Formula, Space group, System, Functional, Remark, Substitution energy [eV]
mercury(II) tellurite, No. 2, "substitutional Cd impurity at the Hg site (5-fold site), 1 in 8", r²SCAN, doubtful: the cell isn't fully relaxed, -2.01
LiNaPo, No. 129, "substitutional Zn impurity at the Li site, 1 in 8", HSE, doubtful: it includes the strain energy of another functional's geometry, 2.23
Sc5CSe4, No. 87, "substitutional I impurity at the Se site, 1 in 12", GGA-PBEsol, -, 2.14
Tl3TaS4, I-43m, "Hg substituting for Tl, 1 in 12", HSE, doubtful: it includes the strain energy of another functional's geometry, 1.67
Y2AgSn, P4/mmm, "Li substituting for Ag, 1 in 8", PET-OMat-S (machine-learned potential), -, 0.30
Ta2N, P-31m, "Ba substituting for Ta, 1 in 18", BEEF-vdW, -, 5.65
Cu2BaO2, No. 141, "substitutional K impurity at the Ba site, 1 in 6", r²SCAN, -, 2.79
Al4In2N5As, No. 156, "substitutional Zn impurity at the In site (site 1 of 2), 1 in 6", rev-vdW-DF2, doubtful: it includes the strain energy of another functional's geometry, -1.06
BiInTe2, No. 160, "substitutional Cd impurity at the In site, 1 in 7", HSE, -, 0.57
SrCu, Pnma, "La substituting for Sr (7-fold site), 1 in 16", GGA-PBEsol, -, -0.01
CuMo, No. 123, "substitutional Nb impurity at the Mo site, 1 in 16", PET-OMat-S (machine-learned potential), -, -0.23
YScN2, P2/m, "O substituting for N (site 2 of 4), 1 in 12", r²SCAN, -, -3.17
AlIn5P3Sb3, No. 8, "substitutional Bi impurity at the Sb site (next to 4 In), 1 in 9", HSE, doubtful: it includes the strain energy of another functional's geometry, 0.49
Al6CoRh2Ru3, No. 12, "substitutional Pd impurity at the Ru site (site 1 of 2), 1 in 6", PET-MAD-S 1.6 (machine-learned potential), -, -0.51
orthorhombic calcium metagermanate perovskite, -, "substitutional vanadium impurity at the Ge site, 1 in 8", r2SCAN-L, doubtful: it includes the strain energy of another functional's geometry, -2.79
Al2In2PSb3, No. 1, "substitutional As impurity at the Sb site (site 1 of 3), 1 in 12", HSE, -, -0.33
Sr2ZnAsBi, P-1, "Lu substituting for Sr (3-fold site), 1 in 12", PET-MAD-S 1.6 (machine-learned potential), -, 0.40
rhombohedral Bi2Se3, R-3m, "Al substituting for Bi, 1 in 14", HSE, doubtful: it includes the strain energy of another functional's geometry, -1.02
K4MgCdSn2, P-6m2, "Rb substituting for K (next to 4 K, 3 Mg and 4 Sn), 1 in 16", MS1, doubtful: it includes the strain energy of another functional's geometry, 0.12
AlGaInSb3, No. 3, "substitutional Ti impurity at the In site, 1 in 4", DFT-LDA, doubtful: it includes the strain energy of another functional's geometry, 1.13
Sc4PAsSb2, No. 10, "substitutional Sn impurity at the As site, 1 in 4", PET-MAD-S 1.6 (machine-learned potential), -, 2.54
YPdGa2, Cmcm, "Ge substituting for Ga, 1 in 16", GGA-PBEsol, -, -0.11
Hg2Cd2MgTe5, No. 8, "substitutional Ga impurity at the Hg site (site 1 of 2), 1 in 6", HSE, doubtful, 0.59
Ga4HgSb4Se, No. 160, "substitutional Ge impurity at the Ga site (site 4 of 4), 1 in 16", GGA-PBEsol, -, 0.86
Al3LaSi, No. 107, "substitutional Ge impurity at the Al site (5-fold site), 1 in 15", SevenNet-0 (machine-learned potential), -, -0.03
211 MAX phase AlNb2C, -, "substitutional Ge impurity at the Nb site, 1 in 16", PET-OMat-S (machine-learned potential), -, 3.85
TlScK2I6, No. 146, "substitutional Te impurity at the I site (site 2 of 2), 1 in 24", GGA-PBEsol, -, 2.17
Fe5Al8, I-43m, "Zn substituting for Fe (13-fold site), 1 in 10", PET-OMat-S (machine-learned potential), -, 0.30
In5Ga3Se4S4, P1, "Sb substituting for Se (site 2 of 4), 1 in 8", DFT-LDA, doubtful: it includes the strain energy of another functional's geometry, 1.85
Pa3P4, No. 220, "substitutional Se impurity at the P site, 1 in 16", GGA-PBEsol, -, -0.17
SnGe4, No. 8, "substitutional Bi impurity at the Sn site (site 1 of 2), 1 in 6", mBEEF, doubtful: it includes the strain energy of another functional's geometry, 0.96
Ba3Pd4Zn4, I-42m, "In substituting for Zn, 1 in 12", r2SCAN+D3(BJ)-ATM+SOC, doubtful: it includes the strain energy of another functional's geometry, -0.32